Co at an interstitial site complexed with B at a substitutional site in diamond cubic silicon in Fd3̄m, no. 227 (lowest-energy structure taken separately for each charge) was studied in r2SCAN, where its V_rel (q = 0) equals -14.4 Å³, its slope of the defect formation energy versus biaxial strain in the (001) plane (tensile positive) for charge state 0 equals 110 meV/%, its strain derivative of the defect formation energy for uniaxial stress along [110] (tensile strain positive), charge state 0, minimum over defect orientations equals 40 meV/% and its rate of change of the formation energy with uniaxial-stress tensile strain along [110], q = 0, highest value over orientations equals 63 meV/%.
Within DD-r²SCAN, Ru replacing Si in 4H-silicon carbide in P6₃mc, no. 186 (lowest-energy structure taken separately for each charge) (remark: not checked against measurements) is found to have a relaxation volume in charge state -1 with the Fermi level at the valence band maximum of 6.3 Å³, a ΔV_rel (q = -1, E_F = E_C) of 5.8 Å³, a biaxial strain coefficient of the formation energy ((001) plane, tensile strain positive) in charge state -1, Fermi energy at the valence-band maximum of -84 meV/% and a slope of defect formation energy vs. tensile strain, uniaxial stress along [100], charge -1, Fermi level at the valence band edge of -33 meV/%.
Br replacing O in monoclinic hafnium oxide in P2₁/c, no. 14 (lowest-energy structure taken separately for each charge) was studied in HSE06 (remark: not checked against measurements), where its relaxation volume in charge state +3 with the Fermi level at the valence band maximum equals 12.4 Å³, its ΔV_rel (q = +3, E_F = E_C) equals 12.6 Å³, its biaxial strain coefficient of the formation energy ((001) plane, tensile strain positive) in charge state +3, Fermi energy at the valence-band maximum equals -203 meV/% and its slope of defect formation energy vs. tensile strain, uniaxial stress along [100], charge +3, Fermi level at the valence band edge equals -23 meV/%.
Within r2SCAN, an Al vacancy complexed with Si replacing Al in wurtzite aluminum nitride (lowest-energy structure taken separately for each charge) (remark: not checked against measurements) is found to have a V_rel (q = 0) of -0.3 Å³, a slope of the defect formation energy versus biaxial strain in the (001) plane (tensile positive) for charge state 0 of -18 meV/%, a strain derivative of the defect formation energy for uniaxial stress along [100] (tensile strain positive), charge state 0, minimum over defect orientations of -35 meV/% and a rate of change of the formation energy with uniaxial-stress tensile strain along [100], q = 0, highest value over orientations of 22 meV/%.